unpassivated (101̄0) face of wurtzite ZnO, ordered monolayer of the amine C8H19N (R-NH2 → RNH2*, R = octyl), grafting density 4.47 molecules/nm², 3 per simulation cell | rev-vdW-DF2 | gauche defect count of the molecular tails: 0 per cell | mean number of surface anchoring bonds: 1 per molecule | mean bond length between adsorbate N and surface Zn: 2.10 Å
clean RuAl(110) surface, ordered monolayer of the carboxylic acid C12H22O2 (R-COOH → RCOO* + ½ H2, R = undec-10-enyl), grafting density 5.32 molecules/nm², 2 per simulation cell | rev-vdW-DF2 (remark: r2SCAN+rVV10's magnetism here may be an artefact) | gauche defect count of the molecular tails: 0 per cell | mean number of surface anchoring bonds: 2 per molecule | mean bond length between adsorbate O and surface Al: 1.90 Å | mean bond length between adsorbate O and surface Ru: 2.13 Å
Au(111) (clean surface), ordered monolayer of the thiol C11H22S (R-SH → RS* + ½ H2, R = undec-10-enyl), grafting density 3.92 molecules/nm², 2 per simulation cell | rev-vdW-DF2 (remark: without the metal adatoms that real thiolates bind; without the herringbone reconstruction) | gauche defect count of the molecular tails: 0 per cell | mean number of surface anchoring bonds: 2 per molecule | mean bond length between adsorbate S and surface Au: 2.47 Å